First-principles data

gaseous SiEtCl, name: chloro(ethyl)silicon by ωB97M-V//ωB97X-D3(BJ) -> energy change on structural relaxation of the cation after vertical ionization -0.40 eV, energy change of the anion on relaxation from the neutral geometry -0.20 eV
gaseous Sn(OMe)4, name: tetramethoxotin by ωB97M-V//ωB97X-D3(BJ) -> energy change on structural relaxation of the cation after vertical ionization -0.86 eV
gaseous W(OMe), name: methoxotungsten by ωB97M-V//ωB97X-D3(BJ) (remark: a ground state's spin is unsure) -> energy change on structural relaxation of the cation after vertical ionization -0.06 eV, energy change of the anion on relaxation from the neutral geometry -0.20 eV
gaseous InMe(vinyl), name: methyl(vinyl)indium by ωB97M-V//ωB97X-D3(BJ) -> energy change on structural relaxation of the cation after vertical ionization -1.12 eV, energy change of the anion on relaxation from the neutral geometry -0.42 eV